Calculated properties

[B3LYP-D4/C-PCM with no outer waters] [Cu(C7H6N2)(H2O)5]2+ cation in aqueous media, octahedral, doublet, ligand bound by 1 ring N, protonated at ring N; ligand, in any protonation state: benzimidazole: bond length from Cu to the ligand's ring N = 1.958 Å, shortest bond length from Cu to water = 2.019 Å, longest bond length from Cu to water = 2.318 Å